Calculated properties

- cubic InZrLiCa [F-43m, No. 216]: HSE12s+SOC cell volume per atom 24.0 Å^3/atom
- tetragonal SnIrSr [P4/nmm, No. 129]: BEEF-vdW cell volume per atom 26.4 Å^3/atom
- hexagonal PbSn2Si [P-6m2, No. 187]: PBEsol+D3(BJ) cell volume per atom 30.8 Å^3/atom
- trigonal Hg2MgSeTe2 [P3m1, No. 156]: PET-OMat-S (machine-learned potential) cell volume per atom 34.0 Å^3/atom
- TaWCu2 [Pm]: DFT (r2SCAN) cell volume per atom 14.2 Å^3/atom
- tetragonal Mg4Rb2KCsSb4 [I4mm, No. 107]: PET-OMat-S (machine-learned potential) cell volume per atom 35.1 Å^3/atom
- tetragonal Zn2Ni3Mo [P4/mmm, No. 123]: PET-OMat-S (machine-learned potential) cell volume per atom 12.4 Å^3/atom
- LaNi2As2 [I4/mmm], -0.75% biaxial strain in the (001) plane: hybrid DFT (HSE06) cell volume per atom 16.8 Å^3/atom